First-principles data

Compound  Space group  Case  Method  Result
GeS  -  sheet  LDA  EA 3.49 eV
RuCu2Al6  P-3m1  -  PET-MAD-S 1.6 (machine-learned potential)  enthalpy of formation -0.27 eV/atom
Al2NP  R3m, #160  -  GGA-PBE  single-crystal elastic constant C33 268.8 GPa; single-crystal elastic constant C44 52.65 GPa
AlIn2N3  P3m1, #156  point defect Ge_{Al} (site 2 of 2), substitution level 1/6  r²SCAN  calculated largest energy gap near the Fermi level 0.204 eV; calculated occupied-unoccupied gap 0.000 eV
Mg6S4SeTe  P3m1, #156  point defect P_{S} (site 2 of 4), substitution level 1/16  HSE  calculated largest energy gap near the Fermi level 2.322 eV; calculated occupied-unoccupied gap 0.000 eV
Cr2NiTe4  C2/m, #12  -  WC  calculated VBM–CBM gap 0.00 eV
PdPtS4  P2/m, #10  point defect Sn_{Pt}, substitution level 1/4  rev-vdW-DF2  lattice parameter a 4.962 angstrom; lattice parameter b 3.597 angstrom; unit-cell edge length c 6.216 angstrom; average nearest-neighbor distance at the 6-coordinate dopant site 2.562 angstrom; atomic volume change ΔΩ/Ω_0 5.305 %
2H-tungsten(IV) telluride  -  two-dimensional structure, thickness 1 layer  rev-vdW-DF2  enthalpy of formation 0.03 eV/atom